Simulation summary

Hf2VC3 (I4/mmm, No. 139), C-site P (next to 2 Hf and 4 V), substitution level 1/15 by DFT-PBEsol -> ΔE_sub -0.70 eV